DFT results

crystal; space group; case; functional; remark; EA [eV]
BaSO4(001) slab; Pnma; 3.6 Å thick layer; PBEsol; -; 1.86
LiSrBi(100) slab; Pnma; 12.1 Å thick layer; MVS; -; 2.69
Pt4S3Se5; Cm; isolated sheet, number of layers: 1; r2SCAN+D3(BJ)-ATM; doubtful; 4.19
Al2SiTe; I-42d; (110) surface, 10.5 Å film; optB88-vdW; -; 4.40